Computed values

1. cubic Ba1 Bi12 Ir4 (Im-3): r²SCAN+rVV10, from the elastic constants polycrystalline longitudinal sound velocity 3.40 km/s, polycrystalline transverse sound velocity 1.82 km/s, Debye temperature (TD) derived from the elastic tensor 198 K
2. cubic Bi1 Rh1 Se1 (P2_13): r²SCAN+rVV10 K0 117 GPa